DFT results

formula; space group; method; remark; ΔH_f [eV/atom]
intermetallic Ti₅Zr; P6̄2m; HSE06 hybrid DFT; doubtful: it includes the strain energy of another functional's geometry; 0.03